Simulation summary

Compound	Symmetry	Method	Formation energy [eV atom⁻¹]	expt.
TiTa3Re4	Im-3m	r²SCAN	-0.51	-
hafnium triselenide	P2₁/m, monoclinic	rev-vdW-DF2	-1.03	-
Zn₂AlPN₄	I-4, tetragonal	r²SCAN	-0.85	-
CrV₂O₄	Imma, orthorhombic	r2SCAN+U	-2.33	-
CsZnScS₃	Cmcm, orthorhombic	r2SCAN+rVV10	-1.70	-
Na2ZnPbSn4	Cc	r²SCAN	-0.14	-
bismuth sesquioxide	C2/c, monoclinic	r2SCANh	-1.20	Bi2O3 (monoclinic, P21/c): formation enthalpy -574 kJ/mol, or -1.19 eV/atom (298 K)
Al3O3(PO4)	R3m	r²SCAN	-3.05	-